Within PBEsol, InMn$_{4}$Nb [F$\bar{4}$3m, no. 216] is found to have a heat of formation of -0.05 eV per atom. MoVN [P4/nmm, no. 129] was studied in optB88-vdW, where its heat of formation equals -0.78 eV per atom. ordered Sr$_{0.5}$Ca$_{0.5}$Si$_{2}$ [I$\bar{4}$m2, no. 119] was studied in SOGGA, where its heat of formation equals -0.44 eV per atom. Within LDA, ordered Hf$_{0.75}$Ti$_{0.25}$O$_{2}$ [P$\bar{4}$3m, no. 215] is found to have a heat of formation of -3.76 eV per atom. KAuSeS [Pmc21] was studied in PBEsol+D3(BJ) (remark: doubtful: it includes the strain energy of another functional's geometry), where its heat of formation equals -0.58 eV per atom. Within SOGGA, ordered NaBr$_{0.25}$Cl$_{0.75}$ [Pm$\bar{3}$m, no. 221] is found to have a heat of formation of -1.74 eV per atom. Within TM, SnGaCo$_{2}$Fe$_{8}$ [I4/mmm, no. 139] (remark: doubtful: it includes the strain energy of another functional's geometry) is found to have a heat of formation of -0.01 eV per atom. Ba2ZrTaO6 [Fm-3m] was studied in LDA, where its heat of formation equals -3.54 eV per atom. SnNiCu [P4$_{2}$/mmc, no. 131] was studied in HSE06, where its heat of formation equals -0.12 eV per atom. MgSr$_{3}$O [Pm$\bar{3}$m, no. 221] was studied in vdW-DF, where its heat of formation equals -1.28 eV per atom. Within r2SCAN, In$_{2}$YNaCl$_{6}$ [R3, no. 146] is found to have a heat of formation of -1.87 eV per atom. CdHgZnS3 [Pmm2] was studied in r2SCAN, where its heat of formation equals -0.67 eV per atom. GaCu$_{2}$Y$_{2}$ [Cmmm, no. 65] was studied in HSE06, where its heat of formation equals -0.43 eV per atom. ordered In$_{0.5}$Ga$_{0.25}$Al$_{0.25}$Sb [P3m1, no. 156] was studied in r2SCAN+D4 (remark: doubtful: it includes the strain energy of another functional's geometry), where its heat of formation equals -0.19 eV per atom. FeNbO$_{4}$ (ferric niobate) [Cmmm, no. 65] was studied in LDA (remark: not the ground state; doubtful: it includes the strain energy of another functional's geometry), where its heat of formation equals -2.29 eV per atom. Within PBEsol, CaYB2O6 [R-3] is found to have a heat of formation of -2.78 eV per atom.